Within GGA-PBEsol, ordered Hf0.25Zr0.75WAg in I4mm is found to have a volume of 18 Å³ per atom.
NbZr3C2N2 in P-6m2 was studied in GGA-PBEsol, where its volume equals 12 Å³ per atom.
Within TM, CuK2BrCl6 in I4/mmm is found to have a volume of 27 Å³ per atom.
Within SevenNet-l3i5 (machine-learned potential), Y4Ba3O9 in R3 is found to have a volume of 18 Å³ per atom.
Ta4TiWMo10 in Cmmm was studied in r²SCAN, where its volume equals 16 Å³ per atom.
Ga2Ti2Y2B in C2/m was studied in r2SCAN+rVV10, where its volume equals 20 Å³ per atom.
InSb3S6 in Cmc21 was studied in rVV10, where its volume equals 27 Å³ per atom.
Mn2NiPd in P4/mmm was studied in GGA-PBEsol, where its volume equals 13 Å³ per atom.
AlRu2Lu3 in P4/mmm was studied in GGA-PBEsol, where its volume equals 19 Å³ per atom.
Within r2SCAN+rVV10, ordered CaTlSBr0.75Cl0.25 in R3m is found to have a volume of 29 Å³ per atom.
Within PET-OMat-S (machine-learned potential), AlTa2O6 in P42/mnm is found to have a volume of 11 Å³ per atom.
Within mBEEF, ZrSnO4 in I41/a is found to have a volume of 12 Å³ per atom.
RbHg2ScTe4 in I222 was studied in vdW-DF2, where its volume equals 43 Å³ per atom.
Within GGA-PBEsol, ordered In0.25Al0.75As in P3m1 is found to have a volume of 24 Å³ per atom.
Within HSE, Bi2ZnSrBa in Cmc21 is found to have a volume of 36 Å³ per atom.
NiOsY2Ge4 in Pm was studied in r²SCAN, where its volume equals 19 Å³ per atom.